First-principles data

According to PET-OMAD-S (machine-learned potential), Na3HfF8 [Cmcm] ((010) biaxial strain, ε = -3%) has a V/N of 14.8 Å³ per atom.
At the optB88-vdW level, Ga2AlPAs2 [I-4m2] shows an incompressibility of 66 GPa.
At the DFT-PBE level, rock-salt rubidium fluoride [Fm-3m] ((110) biaxial strain, ε = -2%) shows an electron effective mass m* of 0.48 m0.
According to PBE+U, HfTi3O8 [Cmmm] ((100) biaxial strain, ε = +1.5%) (remark: doubtful) has an electron effective mass m* of 1.12 m0.
According to DFT-PBEsol, FeNiH4 [Cmmm] has a magnetic moment of 0.39 μB per atom.
According to PBE+D3(BJ), In4Ga2PAs5 [C2] has an E_form of -0.21 eV/atom.
According to DFT-r2SCAN, LiBa2Mn3O6 [Fmmm] has a calculated E_g sampled on the k-grid (possibly larger than the full-zone gap, set to 0 when less than 0.1 eV) of 0.13 eV.
According to DFT-PBEsol, scandium aluminate (ScAlO3) [R3c] ((0001) biaxial strain, ε = -0.8%) has a lattice strain perpendicular to the (0001) planes of 0.640 %.